Simulation summary

We ran r²SCAN on Hf5S8 (space group C2/m) and found that its absorption cross section per unit volume of a small sphere in water from 400 to 700 nm is 13 μm²/μm³ and its absorption cross section per unit volume of a small sphere in water from 700 to 1350 nm is 13 μm²/μm³.
We ran r²SCAN on Sc2Ag12Al7 (space group P-3) and found that its closest Ag–Al contact distance is 2.65 angstrom and its closest Sc–Al contact distance is 3.03 angstrom.
When C12H14Cl2N2O8 (space group P-1) is calculated with r²SCAN+rVV10, the hole effective mass mh* at 6° from the b* axis is 21 m_0.
When Ba3Ga3As5 (space group R-3c) is calculated with r²SCAN+rVV10, the atomic volume is 29 Å³ per atom.
We ran r²SCAN on Sr2PtGe2 (space group C2/m) and found that its closest Ge–Ge contact distance is 2.47 angstrom, its closest Pt–Ge contact distance is 2.51 angstrom and its closest Sr–Ge contact distance is 3.16 angstrom.
When RbNaAgBi (space group P21/m) is calculated with r²SCAN, the r2SCAN Eg w/o SOC is 0.97 eV.
When C11H13NO3 (space group P-1) is calculated with r²SCAN+rVV10, the energy above the hull (EAH) is 130 meV/atom, the E_coh per atom is 4.90 eV/atom and the crystal density is 1.43 g/cm^3.
When BaUZrO6 (space group P-31c) is calculated with r²SCAN, the principal EFG component Vzz at the Zr site is 3.85 ×10²¹ V/m², the Zr quadrupolar asymmetry parameter ηQ is 0.00, the magnitude of e²qQ/h at the Zr site is 16.4 MHz, the max. NQR freq. (Zr) is 4.92 MHz, the principal EFG component Vzz at the O site is 1.04 ×10²¹ V/m² and the O quadrupolar asymmetry parameter ηQ is 0.52.
We ran r²SCAN on Cu3Ag (space group R-3m) and found that its reflectivity at 450 nm is 55 %, its reflectivity at 550 nm is 68 %, its reflectivity at 633 nm is 76 % and its reflectivity at 650 nm is 79 %.
We ran r²SCAN on Hf2Al3C4 (space group P63/mmc) and found that its number of electrons in occupied 5d states per Hf atom is 2.8, its number of electrons in occupied 3p states per Al atom is 1.5, its number of electrons in occupied 2p states per C atom is 3.7 and its normalized first moment of the occupied C 2p projected density of states about EF is -4.07 eV.
We ran r²SCAN+rVV10 on C9H12ClN3O3Zn (space group P-1) and found that its closest Zn–O contact distance is 1.99 angstrom and its closest H–Cl contact distance is 2.10 angstrom.
We ran r²SCAN on Sr2CuZn4Ge3 (space group P-4m2) and found that its CIELAB lightness is 76, its redness (a*) is -1, its b* (CIELAB color) is 0.00 and its C* (CIELAB color) is 1.